Calculated properties

* In₃NbO₇ (C222₁): DFT (r2SCAN) reciprocal of the direction-averaged inverse hole effective mass 1.516 mₑ
* ReSSe₅W₂ (Cm), biaxially strained by -3% in the (001) plane: r2SCAN+D3(BJ) electronic DOS in a window of about ±0.2 eV centered on the Fermi energy 0.331 states/eV per atom, total energy per atom referenced to zero strain 20.94 meV per atom, mean in-plane normal stress in the tension-positive convention -6.144 GPa